Calculated properties

Within DFT-r2SCAN, ordered In0.75Al0.25As0.25Sb0.75 (R3m) (remark: without LO-TO splitting) is found to have a highest zone-center phonon of 315 cm-1. ordered Hf0.5Ti0.5Ge2 (Amm2) (+2.4% biaxial strain in the (001) plane) was studied in DFT-PBEsol, where its density of states within about 0.2 eV of the Fermi level equals 0.361 states/eV per atom, its energy relative to the unstrained cell equals 13.99 meV/atom and its mean in-plane stress, positive in tension equals 5.362 GPa. Within DFT-HSE06, Mn3Nb2Si (R-3m) is found to have a calculated band gap of 0.00 eV. Within DFT-r2SCAN, Nb2B3 (Imm2) is found to have a volume of 10.7 Å³/atom.